Computed values

With r2SCAN+rVV10, we obtain for AgZn₂O(BO₃) in #1 a total magnetic moment per atom of 0.0 μB/atom. Calculations on zinc-blende CdS in F-43m with HSE yield a total magnetic moment per atom of 0.0 μB/atom. With r²SCAN, we obtain for NdTiGe in P4/nmm (remark: 4f moments left out; the magnetic order is undecided) a total magnetic moment per atom of 0.5 μB/atom. With r²SCAN, we obtain for Ca₂GaPN₄ in #31 a total magnetic moment per atom of 0.0 μB/atom.